[r2SCAN+rVV10] BiTe2 in C2/m, sheet, 1 layer: conduction band minimum below the vacuum level = 4.18 eV
[r2SCAN] ZrGd₂O₅ in Cmcm, (001) facet, slab thickness = 10.9 Å: conduction band minimum below the vacuum level = 0.98 eV
[r2SCAN] SrO2, (100) film, about 10 Å thick, with S for the outermost O: conduction band minimum below the vacuum level = 3.27 eV
[r2SCAN+rVV10] half-Heusler ZrNiGe in F-43m, (110) surface, 4.1 Å film: conduction band minimum below the vacuum level = 3.68 eV
[LDA] InSbO₃ in R3m, (112̄0) facet, slab thickness = 5.9 Å (remark: doubtful: the cells may differ in a second way, such as a distortion that only some of them made, so their differences needn't come from the stated change): conduction band minimum below the vacuum level = 4.14 eV
[HSE06] Cu₃InO₂ in Cmce, (110) facet, slab thickness = 9.2 Å: conduction band minimum below the vacuum level = 3.83 eV
[PBEsol] Rb2CdSnCl6 in R-3, (10-10) surface, 4.4 Å film: conduction band minimum below the vacuum level = 2.53 eV
[HISS] chlorothiodithiazyl chloride, freestanding sheet (remark: doubtful): conduction band minimum below the vacuum level = 4.10 eV
[LDA] MgCd2Hg2S5 in I-4m2, (100) surface, 8.3 Å film: conduction band minimum below the vacuum level = 4.38 eV
[PBEsol+D3] BiSrLi in P4/nmm, (100) facet, slab thickness = 4.8 Å: conduction band minimum below the vacuum level = 2.58 eV
[PBEsol] AgSbSe in Pnma, (010) facet, slab thickness = 4.3 Å: conduction band minimum below the vacuum level = 4.54 eV
[HSE06] dirubidium oxide, (101̄0)-oriented slab, t ≈ 14 Å, outermost Rb atoms replaced with Na: conduction band minimum below the vacuum level = 2.30 eV